Simulation summary

Calculations on gaseous ScF (name: scandium monofluoride) with ωB97M-V//ωB97X-D3(BJ) (remark: spin-contaminated; not a one-electron transition, so may not be a spectrum's first strong band) yield a Sc 4s weight in the hole orbital created by vertical ionization of 74 %, a Sc 3d weight in the hole orbital created by vertical ionization of 17 %, a proportion of the orbital vacated on vertical ionisation lying outside the occupied shells of the free atoms of 10 % and an RMS radius of the orbital vacated by vertical ionization of 1.9 Å.
Calculations on an O atom (bonded to 2 In and 1 Ga; to 3 In and 1 Ga without the defect; 3.11 Å from the defect) at an O vacancy (charge 0; the missing O was bonded to 2 In and 1 Ga; nearest metals In at 1.7 Å, In at 1.8 Å, Ga at 2.4 Å, Ga at 3.5 Å and In at 3.7 Å) in a-InGaZnO₄ (cooling rate 270 K/ps) with r2SCAN meta-GGA (remark: such values missed their lab check; a learned potential made the glass; includes a lasting rearrangement of the glass) yield a ¹⁷O quadrupolar coupling constant C_Q of 4.05 MHz and an asymmetry parameter of the nuclear quadrupole interaction of 0.37.
With r2SCAN ΔSCF, we obtain for an In atom (neighbours O at 2.07, 2.09, 2.14, 2.19 and 2.24 Å; nearest metal In at 3.04 Å) in amorphous In-Ga-Zn oxide (In:Ga:Zn = 1:1:2) (defect-free, quenched sample 3) (remark: not checked against measurements; a learned potential made the glass) a core-electron binding energy shift ΔCEBE of In 3d from the In mean in the defect-free film of 0.15 eV.
Calculations on an isolated pair of neutral Ga and Xe atoms (lowest electronic state found, relative to the separate atoms) with scalar-relativistic MP2 (remark: not checked against measurements) yield an energy relative to the separated atoms at R = 0.7 Å of 804.4 eV, an energy relative to the separated atoms at R = 0.8 Å of 489.3 eV, an energy relative to the separated atoms at R = 0.9 Å of 300.2 eV, an energy relative to the separated atoms at R = 1 Å of 189.3 eV, an energy relative to the separated atoms at R = 1.1 Å of 123.6 eV and an energy relative to the separated atoms at R = 1.2 Å of 83.15 eV.
Calculations on gaseous SnH3(NCO)⁺ (doublet, cation of: trihydrido(isocyanato)tin) with ωB97X-D3(BJ) yield a central atom–ligand distance d(Sn–H) of 1.681 Å, a tin–nitrogen distance of 2.227 Å, a H-Sn-H bond angle (min.) of 118 degrees, a largest hydrogen–tin–hydrogen bond angle of 119 degrees, a smallest angle between Sn–H and Sn–N bonds at the same Sn atom of 94 degrees and a maximum bond angle θ(H-Sn-N) of 98 degrees.
With RPBE, we obtain for a single Mo adatom on Co(0001) with Pt in a quarter of its top layer (remark: functionals disagree on its spin; the added element's arrangement is assumed) an energy change on swapping places with a surface atom of -0.341 eV.
With HSE06-D3(BJ)//r2SCAN+rVV10, we obtain for the reaction O-H* + Mo(C6H6)2 → O-Mo(C6H6)(C6H6·H)* on amorphous WO₃ with 4.1 OH/nm² (model of the native oxide on W) (1.46 nm² surface unit cell) (remark: r2SCAN+rVV10 missed its lab check on barriers; a lower path may exist; a spin crossing wasn't calculated; a structure isn't fully relaxed; its electronic state is in doubt; one patch of a glass that a learned potential made; the path was followed in a higher electronic state) an apparent activation energy relative to the separated reactants of -0.34 eV.
Calculations on the reaction NH3* → NH2* + H* on Ru(0001) precovered with 1.3 dmbd per nm² (1.59 nm² cell, dmbd: 2,3-dimethylbutadiene) with rev-vdW-DF2 (remark: this method missed its lab check on clean surfaces' barriers; the clean surface's cell may differ in width) yield a change in transition-state energy from the clean surface, with both energies relative to the gas of 0.16 eV.
Calculations on the reaction CH2N* → CH2* + N* on Co/Si-terminated CoSi(100) with harmonic transition-state theory on optB88-vdW//rev-vdW-DF2 (remark: the same calculation in rev-vdW-DF2 missed its lab check on barriers) yield a 200 °C forward rate constant, log10(k/s⁻¹) of -1.0, a 300 °C forward rate constant, log10(k/s⁻¹) of 1.5, a 400 °C forward rate constant, log10(k/s⁻¹) of 3.2 and a 300 °C reverse rate constant per site at unit coverages, log10(k/s⁻¹) of 4.0.
Calculations on an In atom (neighbours O at 2.12, 2.20, 2.22, 2.25, 2.28 and 2.33 Å; nearest metal Zn at 3.15 Å; 4.9 Å from the defect) at an O vacancy (charge +1; the missing O was bonded to 2 In and 2 Ga; nearest metals In at 2.0 Å, In at 2.4 Å, Ga at 2.4 Å, Ga at 2.7 Å and Zn at 3.1 Å) in amorphous In-Ga-Zn oxide (In:Ga:Zn = 2:3:1) with LAK on r2SCAN geometries (remark: a learned potential made the glass; it may ionize in a larger cell; this form is never the stable one in HSE06) yield a s-projected atomic spin population (PAW sphere) of 0.004 electrons, a p-electron spin moment of the atom within its PAW sphere of 0.001 electrons and a d-projected spin population within the atomic PAW sphere of 0.000 electrons.
Calculations on MoH(CO)(ads) → MoH(ads) + CO(ads) on Mo(110) with RPBE//rev-vdW-DF2 (remark: this method puts whole depositions too far uphill) yield a ΔE_rxn (species adsorbed separately) of 0.46 eV.
Calculations on an O vacancy in amorphous In-Ga-Zn oxide (In:Ga:Zn = 1:3:2) (168-atom sample no. 5) with DD-PBE0 (remark: a learned potential made the glass; not checked against measurements) yield a depth of the thermodynamic transition level ε(+2/0) below the CBM, using the most stable site for each charge of 0.58 eV.
With DFT (PBEsol), we obtain for Be on Ga's site in β-Ga2O3 (C2/m) (tetrahedral Ga site, charge -1) a minimum principal value of the onsite force-constant tensor Φii of the beryllium atom of 7.4 eV/Å², an on-site force constant of Be along the intermediate principal axis of 12.2 eV/Å² and a maximum principal value of the onsite force-constant tensor Φii of the beryllium atom of 15.4 eV/Å².
Calculations on a Hf substitutional on Y (Hf_Y) in cubic Y₂O₃ (charge +1, on the Y site with 6 O at 2.25 to 2.33 Å, atom: Y with 6 O at 2.26 to 2.37 Å, 3.5 Å from the defect) with HSE06 ΔSCF on r2SCAN geometries (remark: such values missed their lab check, which had only other elements) yield an Y 3d XPS chemical shift vs. the equivalent site in the defect-free crystal of 0.38 eV and an Y 3d BE shift referenced to the mean over Y sites in the pristine host of 0.46 eV.
Calculations on CH₂CH* on Ir(111) with optB88-vdW//rev-vdW-DF2 (remark: the same calculation in rev-vdW-DF2 missed its lab check; some starts fell apart, so it may be short-lived) yield a formation energy referenced to gas-phase CH₄ and H₂ of 1.36 eV.
Calculations on gaseous RhCl2(NH2) (name: amidodichlororhodium) with binary-encounter-Bethe (BEB) theory on Hartree-Fock orbitals with an ωB97M-V threshold (remark: not checked against measurements; Hartree-Fock's electronic state may differ from DFT's; a ground state's spin is unsure) yield a maximum of the total ionization cross section σ_ion(E) for electron collisions of 13.3 Å² and an electron impact energy at maximum σ_ion of 78 eV.
Calculations on oxygen-vacancy–hydrogen complex near the interface of an amorphous HfO₂ film on amorphous InGaZnO₄ (distance from interface 1 into the amorphous HfO₂: 1.1 Å) with r2SCAN meta-GGA (remark: one site in one model; shallow levels aren't counted; the passivant doesn't stay bonded at the defect; a nearby site is lower; a lower state of another sort isn't counted; includes a wider rearrangement of the stack) yield a q for E_VBM ≤ EF ≤ E_CBM in a-InGaZnO₄ of 3 e.
Calculations on the reaction [C4H10O3P]H* + Hf(NEtMe)4 → [C4H10O3P]Hf(NEtMe)3* + HNEtMe (Hf(NEtMe)4 = tetrakis(ethylmethylamido)hafnium) at a full inhibitor layer of butylphosphonic acid (bound by BuPO3H2 + OH* → PC4H10O3* + H2O; 3.3 per nm²) on amorphous HfO₂ with 6.7 OH per 100 Å² of surface (lateral cell area 1.19 nm², under 10 Pa of gas) with transition-state theory on optB88-vdW//r2SCAN+rVV10 (remark: not checked against measurements; one patch of a glass that a learned potential made; with estimated vibrations) yield an Arrhenius activation energy of the gaseous product's desorption step, 250 °C of 0.66 eV and a 250 °C desorption rate constant of the gaseous product, as log10(k/s⁻¹) of 10.2.
Calculations on the Bi-Al pair (Bi_Si–Al_Si) in diamond cubic Si (No. 227) (charge 0, atom: Si with 3 Si at 2.34 Å and 1 Al at 2.39 Å, 2.4 Å from the defect) with HSE06 ΔSCF on r2SCAN geometries (remark: such values missed their lab check; one k-point can split like atoms by about 0.3 eV; the frozen core may make Si's shifts 10 to 20% too large) yield a Si 2p core-level shift relative to the perfect crystal of -0.53 eV.
With r2SCAN ΔSCF on r2SCAN+rVV10 geometries, we obtain for an O atom (in AlClHO; bonded to H and Al; accepting an H bond from O) of the adsorbed product of the step O-AlCl2* + H2O → O-AlCl(OH)* + HCl (earlier: AlCl3 monomer binds at O-H and loses Cl as HCl) on OH-terminated α-cristobalite SiO₂(101) bearing 4.9 single Si–OH groups per square nanometer (adsorbate coverage of 0.61 per nm²) (remark: its lab check passed, but had no case like this; the product may have lower forms) an O 1s BE (vs. E_vac of the adsorbate-free surface, one-point calibration to experiment) of 538.04 eV, a XPS chemical shift of O 1s from the substrate component of 0.07 eV, an O 1s initial-state shift vs. the substrate line of -0.52 eV and a core-hole screening contribution to the O 1s BE shift relative to the substrate signal of 0.59 eV.
With transition-state theory on HSE06-D3(BJ)//r2SCAN+rVV10, we obtain for the reaction O-Hf(C5H5)(NMe2)2* + H2O → O-Hf(C5H5)(NMe2)(OH)* + HNMe2 (co-reactant's ligand exchange; following O-H* + HfCp(NMe2)3 → O-Hf(C5H5)(NMe2)2* + HNMe2; the grafted Hf is bonded to two O of the surface) on monoclinic ZrO₂(1̄11) ALD starting surface with 4.5 bridging hydroxyls (OH) per nm² (surface cell area 1.33 nm²) (remark: r2SCAN+rVV10 missed its lab check on barriers; a higher saddle may lie on the way; the barrier may be largely the molecule's release from another site) a log10 of the rate in s⁻¹ per unoccupied site for gas-phase reactant at 1 Torr crossing the barrier at 300 °C of 3.3, a log10 of the rate in s⁻¹ per unoccupied site for gas-phase reactant at 1 Torr crossing the barrier at 400 °C of 3.0, a common logarithm of the rate constant in s⁻¹ for the adsorbed reactant to cross the barrier at 100 °C of 0.0, a common logarithm of the rate constant in s⁻¹ for the adsorbed reactant to cross the barrier at 200 °C of 2.6, a common logarithm of the rate constant in s⁻¹ for the adsorbed reactant to cross the barrier at 300 °C of 4.4 and a common logarithm of the rate constant in s⁻¹ for the adsorbed reactant to cross the barrier at 400 °C of 5.6.
With r2SCAN-D4/SMD//B3LYP-D4 with no outer waters and a literature proton hydration energy, we obtain for the deprotonation of [Hf(C₂H₅NO₂)(OH)₄(H₂O)] in water to give [Hf(C₂H₄NO₂)(OH)₄]⁻, H₂O and H⁺ (ligand, in any protonation state: glycinate) (remark: the same calculation in ωB97M-V/SMD missed its lab check; the method's mean absolute error on like measurements is 4.0 log units) an ionisation constant pKa at 25 °C of 5.9.
With r2SCAN+rVV10, we obtain for the reaction Si-N + H2S → Si-SH + H-N of one molecule with one Si-N bond in hydrogenated amorphous silicon carbonitride (a-SiCN:H, 39 at.% H, Si₃₆N₂₂C₂₈H₅₄ cell) (at one 1.75 Å bond picked as typical, with the attacked Si bonded to 1 N and 3 C, and the leaving N to 3 Si at angles of 119° and 143° to the bond, at the transition state) (remark: the glass is a bond-switching model) an imaginary frequency (rest of the glass fixed) of 1437 cm^-1, a Si···N separation of the attacked centre and the leaving atom of 1.85 Å, a distance between the attacked Si and the S of the molecule of 2.43 Å, a distance between the S of the molecule and the transferred H of 1.72 Å and a separation between the departing nitrogen and the hydrogen being transferred of 1.45 Å.
Calculations on the Si adatom on Si-terminated C40 TaSi2(10-11) (top atoms shifted to the lowest form found in the cut's own cell) with r2SCAN meta-GGA (remark: this method missed its lab check on pure metals' adatoms) yield a migration energy along [010] of 0.52 eV, an activation energy for diffusion along [010] (formation + migration), stoichiometric crystal at 300 °C of 0.68 eV, a migration barrier perpendicular to [010] of 0.60 eV and an Arrhenius activation energy for diffusion (formation + migration) at right angles to [010], stoichiometric material at 300 °C of 0.76 eV.